Within harmonic transition-state theory on r2SCAN+rVV10//rev-vdW-DF2, the reaction Al(iPr-amd)I2* → Al(iPr-amd)I* + I* on Al/Cu-terminated θ-CuAl2(101) (iPr-amd: N,N'-diisopropylacetamidinate) (remark: the same calculation in rev-vdW-DF2 missed its lab check on barriers) is found to have a log10 of the forward rate constant in s⁻¹ (200 °C) of 11.6, a log10 of the forward rate constant in s⁻¹ (300 °C) of 11.8, a log10 of the forward rate constant in s⁻¹ (400 °C) of 11.9, a log10 of the backward rate constant in s⁻¹ (300 °C, per site at unit coverages) of 5.4 and a log10 of the reaction probability per collision from the gas (300 °C) of 0.0.

TaF4 adsorbed on Si-terminated TaSi2(10-12) precovered with 15.7 Si per nm² (1.53 nm² cell) was studied in rev-vdW-DF2 (remark: the surface itself rearranges; the layer rearranges into a lower form than its reference; the layer is metastable), where its shortest bond from adsorbate Ta to surface Si equals 2.77 Å and its longest Ta-F bond length within the adsorbate equals 1.90 Å.

Within r2SCAN+rVV10, a free-standing (001) slab of polar orthorhombic (Pca21) HfO2 with 4 cation layers (c-axis polarization, 1×2 surface periodicity, positive face gaining and negative face losing 1 O²⁻ per 52 Å²) (remark: not checked against measurements; it may have no barrier to the lower form; only metastable) is found to have a mean bond length of O bound to 2 cations (at the polarization's negative face) of 2.00 Å, a mean Bader charge of O bound to 2 cations (at the polarization's negative face) of -1.23 e, a mean bond length of O bound to 3 cations (at the polarization's negative face) of 2.14 Å, a mean Bader charge of O bound to 3 cations (at the polarization's negative face) of -1.33 e, a mean bond length of O bound to 4 cations (at the polarization's negative face) of 2.21 Å and a mean Bader charge of O bound to 4 cations (at the polarization's negative face) of -1.36 e.

Br in place of one Si atom in the top plane of the Si/Ti-terminated C54-TiSi2(131) surface (axes a < b < c, Br relaxes off the site) was studied in r2SCAN+rVV10 on rescaled rev-vdW-DF2 geometries (remark: the same calculation in rev-vdW-DF2 missed its lab check on pure metals), where its substitution energy (Br taken from gaseous HBr minus ½ H2, Si returned to solid Si) equals -1.88 eV and its segregation energy (from the like site 4.6 Å deep, negative if this site is favored) equals -3.76 eV.

A carbon substitutional on oxygen adjacent to a strontium substitutional on hafnium (CO–SrHf) in ordered Hf0.5Zr0.5O2 (No. 7) (polar orthorhombic phase, Hf and Zr in alternate (001) planes, charge +1, spin 1/2, on the O site with 2 Hf and 2 Zr at a mean 2.19 Å, about C1 symmetry, nucleus: Hf with 6 O at 2.04 to 2.18 Å and 1 C at 2.36 Å, 2.36 Å from the atom with the most spin) was studied in HSE06 (remark: this charge is never the stable one), where its net spin on the atom (in its Voronoi cell) equals 0.051 electrons, its net p spin on the atom (in its PAW sphere) equals 0.002 electrons and its net d spin on the atom (in its PAW sphere) equals 0.044 electrons.

Within r2SCAN+rVV10//rev-vdW-DF2, CH2OH on Rh(111) with 11.9 preadsorbed F atoms per nm² (periodic surface cell of 1.01 square nanometres) (remark: the same calculation in rev-vdW-DF2 missed its lab check on clean surfaces; includes a transfer of charge that depends on the cell, and is probably overstated; the slab's lower magnetic state isn't used; it binds differently on the clean surface) is found to have a change in adsorption energy from the clean surface (positive if weaker) of -0.83 eV.

Those unreacted O-H bonds that were held in place (2 per cell) around the step O-H* + (O)2MoCl3* → (O)3MoCl2* + HCl (earlier: MoCl5 binds at O-H and loses Cl as HCl, then the grafted group loses Cl as HCl to another O-H) on a-SiO2 terminated by OH at an areal density of 4.1 nm⁻² (slab model with a cell area of 1.5 nm²) was studied in finite-field PBEsol (remark: not checked against measurements; one small patch, and a learned potential made the glass; the product may have lower forms; each bond is taken as a local mode), where its summed infrared intensity of their stretches (after the step, field normal to the surface) equals 64 km/mol.

SiH2I2(ads) → SiH2I(ads) + I(ads) on NiSi2(111) (Si termination, Cl precoverage 8.7 nm⁻²) (periodic surface cell of 1.15 square nanometres) was studied in rev-vdW-DF2 (remark: this method missed its lab check on clean surfaces' barriers; the surface itself rearranges; the layer rearranges into a higher form than its reference, and a lower one may exist; an adsorbed state may be short-lived; the barrier may be too high, as the path starts above the reactants' lowest state), where its reverse activation barrier from the separately adsorbed products equals 0.99 eV.

MgO:Be (rock salt, 6 Be_Mg in 16 f.u.) (lowest-energy configuration found, zero stress, space group P1, pseudocubic axes with a ≤ b ≤ c) was studied in r2SCAN+rVV10 (remark: not checked against measurements; the rock-salt cell is probably only metastable; the rock-salt cell is far from its ideal form; includes local shifts around the defects), where its mean polar displacement of Mg along c equals 0.119 Å and its ionic polarization from formal charges equals 32.5 μC/cm².

An yttrium substitutional on lanthanum adjacent to an oxygen self-interstitial (Y_La–O_i) in A-type La2O3 (ground-state configuration in each charge state) was studied in r²SCAN (remark: not checked against measurements), where its relaxation volume (charge +2, Fermi level at the valence band top) equals 16.0 Å³, its relaxation volume (charge +2, Fermi level at the conduction band bottom) equals 16.6 Å³, its slope of the formation energy with tensile biaxial strain in the (001) plane (charge +2, Fermi level at the valence band top) equals -73 meV/%, its slope of the formation energy with tensile strain under uniaxial stress along [100] (charge +2, Fermi level at the valence band top, minimum over orientations) equals -33 meV/% and its slope of the formation energy with tensile strain under uniaxial stress along [100] (charge +2, Fermi level at the valence band top, maximum over orientations) equals -4 meV/%.

the reaction Ru(CH2CHCHCH2)(PhEt)* → Ru(PhEt)* + CH2CHCHCH2* on Ru(0001) precovered with 0.6 PhEt per nm² (1.59 nm² cell, PhEt: ethylbenzene) was studied in harmonic transition-state theory on RPBE//rev-vdW-DF2 (remark: a bond is so stretched that an adsorbate may be little more than its pieces; the barrier may be far too high, as the path may not begin at the reactant's lowest pose; DFT didn't follow the whole path; may be too fast, as any rise to the separated fragments isn't counted), where its log10 of the forward rate constant in s⁻¹ (200 °C) equals 2.3, its log10 of the forward rate constant in s⁻¹ (300 °C) equals 4.2 and its log10 of the forward rate constant in s⁻¹ (400 °C) equals 5.5.

gaseous V(NMe2)2 (name: bis(dimethylamido)vanadium) was studied in binary-encounter-Bethe (BEB) theory on G0W0 levels//ωB97X-D3(BJ) (remark: not checked against measurements), where its total electron-impact ionization cross section at 8 eV equals 0.240 Å², its total electron-impact ionization cross section at 10 eV equals 1.29 Å², its total electron-impact ionization cross section at 12 eV equals 2.50 Å², its total electron-impact ionization cross section at 15 eV equals 4.71 Å², its total electron-impact ionization cross section at 20 eV equals 9.50 Å² and its total electron-impact ionization cross section at 30 eV equals 16.2 Å².